{"compound": "reaction ScCp2Cl(g) + 2 SiH4(g) → ScSi(s) + 2 CpH(g) + SiH3Cl(g) + 3/2 H2(g)", "method": "CCSD(T) with measured sublimation enthalpies and rev-vdW-DF2's formation energy of the solid", "ΔrH(298 K) [eV]": 1.89}
{"compound": "the reaction Rh(EtCp)(chd)(g) + 9/2 CH3OH(g) → Rh(s) + 13/2 C2H4(g) + 9/2 HCHO(g)", "system": "chd: 1,3-cyclohexadiene", "method": "ωB97M-V with measured sublimation enthalpies", "remark": "this method missed its lab check", "ΔrH(298 K) [eV]": 5.67}
{"compound": "gas–solid reaction WCl6(g) + B2H6(g) -> W(s) + 2 BCl3(g) + 3 H2(g)", "method": "CCSD(T) with measured sublimation enthalpies", "ΔrH(298 K) [eV]": -3.02}
{"compound": "reaction RuCp2(g) + 3 Al(C2H5)3(g) → RuAl(s) + 2 AlCp(g) + 6 C2H4(g) + 3 C2H6(g) + 3/2 H2(g)", "method": "ωB97M(2) with measured sublimation enthalpies and rev-vdW-DF2's formation energy of the solid", "remark": "the same calculation in ωB97M-V missed its lab check", "ΔrH(298 K) [eV]": 3.78}
{"compound": "the reaction NiCp(NO)(g) + 5 HCOOH(g) → Ni(s) + 10 CO(g) + 15/2 H2(g) + NO(g)", "method": "CCSD(T) with measured sublimation enthalpies", "ΔrH(298 K) [eV]": 7.34}
{"compound": "Mo(C6H6)2(g) + 3 N2H4(g) → Mo(s) + C6H6(g) + 6 HCN(g) + 6 H2(g)", "method": "CCSD(T) with measured sublimation enthalpies", "ΔrH(298 K) [eV]": 2.60}
{"compound": "reaction Pt(acac)2(g) + 16 N2O(g) → Pt(s) + 10 CO2(g) + 7 H2(g) + 16 N2(g)", "system": "acac: acetylacetonate", "method": "CCSD(T) with measured sublimation enthalpies", "ΔrH(298 K) [eV]": -48.67}
{"compound": "the reaction Co(acac)2(g) + 5 SiH2Cl2(g) → CoSi2(s) + 3 SiCl2(g) + 3 C2H2(g) + 4 CO(g) + 7 H2(g) + 4 HCl(g)", "system": "acac: acetylacetonate", "method": "ωB97M(2) with measured sublimation enthalpies and rev-vdW-DF2's formation energy of the solid", "remark": "the same calculation in ωB97M-V missed its lab check", "ΔrH(298 K) [eV]": 16.71}
{"compound": "reaction Ni(EtCp)2(g) + 2 SiH4(g) → NiSi2(s) + 2 cyclo[C(CHCH3)CHCHCHCH](g) + 5 H2(g)", "method": "ωB97M-V with measured sublimation enthalpies and rev-vdW-DF2's formation energy of the solid", "remark": "this method missed its lab check", "ΔrH(298 K) [eV]": 0.21}
{"compound": "reaction 5 Ti(CH3)2Cp2(g) + 13 Si2H6(g) → Ti5Si3(s) + 10 cyclo[CH(SiH3)CHCHCHCH](g) + 5 C2H4(g) + 3 H2(g) + 13 SiH4(g)", "method": "ωB97M(2) with measured sublimation enthalpies and rev-vdW-DF2's formation energy of the solid", "remark": "the same calculation in ωB97M-V missed its lab check", "ΔrH(298 K) [eV]": 4.28}
{"compound": "reaction Ti(CH3)2Cp2(g) + Si2H6(g) → TiSi2(s) + 4 CH3CCH(g) + 3 H2(g)", "method": "CCSD(T) with measured sublimation enthalpies and rev-vdW-DF2's formation energy of the solid", "ΔrH(298 K) [eV]": 4.89}
{"compound": "reaction Cu(P(CH3)3)Cp(g) + 7/20 H2O(g) → Cu(s) + 19/20 CpH(g) + P(CH3)3(g) + 1/10 CO2(g) + 3/20 CO(g)", "method": "ωB97M(2) with measured sublimation enthalpies", "remark": "the same calculation in ωB97M-V missed its lab check", "ΔrH(298 K) [eV]": 0.51}
{"compound": "reaction Cu(P(CH3)3)(acac)(g) + 34 Al(CH3)2Cl(g) → CuAl2(s) + 15 AlH(CH3)2(g) + 17 Al(CH3)Cl2(g) + P(CH3)3(g) + CH2CCHCCH(g) + 3/2 C2H2(g) + 2 CO(g) + 16 CH3(g)", "system": "acac: acetylacetonate", "method": "CCSD(T) with measured sublimation enthalpies and rev-vdW-DF2's formation energy of the solid", "ΔrH(298 K) [eV]": 46.78}
{"compound": "reaction Ir(MeCp)(chd)(g) + 6 HCOOH(g) → Ir(s) + C6H6(g) + 12 CO(g) + 21/2 H2(g)", "system": "chd: 1,3-cyclohexadiene", "method": "CCSD(T) with measured sublimation enthalpies", "ΔrH(298 K) [eV]": 8.29}